Computed values

Calculations on Mo2FeS4 (C2/c, #15) with r²SCAN and HSE06 yield an ε_∞ of 14.0, a lattice contribution to the permittivity ε_latt of 4.13, an optical index n of 3.74, a n_max − n_min of 1.120, an optical reflectivity at photon energies below E_g of 0.335 and a clamped-ion polarisability of 22.4 Å³ per formula unit.